{"formula": "the Σ27 (552)[1-10] symmetric tilt grain boundary in bcc Mo", "xc": "PBEsol + Landauer transport", "remark": "the same calculation in r2SCAN missed its lab check", "resistance–area product (RA) [fΩ m²]": 0.686, "mean electron reflectance [%]": 45.8, "conductance per area from the Landauer formula [×10¹⁵ S/m²]": 0.6671}
{"formula": "CsCl-type RuAl(110) / CsCl-type IrAl(110) junction", "case": "listed from the bottom up, strained by up to 0.2%, close-packed rows parallel", "xc": "PBEsol + Landauer transport", "remark": "the same calculation in r2SCAN missed its lab check on sharp joins of pure metals; an idealized interface", "resistance–area product (RA) [fΩ m²]": 3.78, "mean electron reflection coefficient for incidence from the bottom RuAl layer [%]": 87.2, "average electron reflection probability on incidence from the upper IrAl [%]": 45.9, "conductance per area from the Landauer formula [×10¹⁵ S/m²]": 0.1759}